Simulation summary

Crystal, Symmetry, Case, Functional, Remark, ρ(300 K) [μΩ-cm], expt.
monoclinic VW, "P21/m, no. 11", -, DFT (PBEsol), -, 8.1, -
tetragonal CuRuScZr, "P4mm, no. 99", -, DFT (r2SCAN), -, 28.8, -
TiMoGe, Pmmn, -, DFT (PBEsol), -, 63.4, -
cubic Pt, "Fm-3m, no. 225", "uniaxial strain ∥ [001]: +3%, transverse dimensions constant", DFT (r2SCAN), -, 12.5, unstrained Pt (Fm-3m): resistivity 10 μΩ cm (bulk)
hexagonal In3Ir2Sc3, "P-62m, no. 189", constrained to the Ti3Ir2In3 lattice, DFT (PBEsol), -, 23.4, -
hexagonal CPTi2, "P63/mmc, no. 194", -, DFT (PBEsol), -, 35.6, -
hexagonal C3Nb2Ta, "P-6m2, no. 187", constrained to the TaMo2C3 lattice, DFT (PBEsol), -, 41.1, -
rhombohedral Hf2N6TaV3, "R32, no. 155", constrained to the Hf2TaNb3N6 lattice, DFT (PBEsol), -, 99.1, -
tetragonal InPPd5, "P4/mmm, no. 123", constrained to the Ni5InP lattice, DFT (PBEsol), -, 6.2, -
V3Pd4, P6/mmm, -, DFT (PBEsol), -, 28.7, -
HfZrZn2, P4/mmm, -, DFT (PBEsol), doubtful, 24.8, -
trigonal Al3As2InN2, "P3m1, no. 156", +0.5% isotropic strain within the (11-20) plane, DFT (PBEsol), doubtful, 55.3, -
tetragonal LaMg2Pt2, "P4/mmm, no. 123", -, DFT (PBEsol), -, 18.1, -
orthorhombic Pt2Ru, "Cmcm, no. 63", -, DFT (r2SCAN), -, 30.4, -
tetragonal RhSnSr, "P4/nmm, no. 129", -, DFT (PBEsol), -, 33.3, -
WGeSi, I4mm, -, DFT (PBEsol), -, 16.0, -